Task: estimate the DFT-r2SCAN result for tetragonal ScMgNb (space group P4/nmm, no. 129).
Answer: Drude plasma frequency 3.31 eV, vF,rms 3.65 ×10⁵ m/s, interconnect figure of merit ρλ 18.1 ×10⁻¹⁶ Ω m², minimum plasma frequency 2.11 eV, maximum Drude plasma frequency 3.76 eV and resistivity scaling figure of merit ρλ for the best axis 14.4 ×10⁻¹⁶ Ω m²

Task: estimate the DFT-r2SCAN result for LaYNi2 (space group Pmc21).
Answer: Drude plasma frequency 2.76 eV, vF,rms 3.11 ×10⁵ m/s, interconnect figure of merit ρλ 21.3 ×10⁻¹⁶ Ω m², minimum plasma frequency 2.35 eV, maximum Drude plasma frequency 2.96 eV and resistivity scaling figure of merit ρλ for the best axis 18.4 ×10⁻¹⁶ Ω m²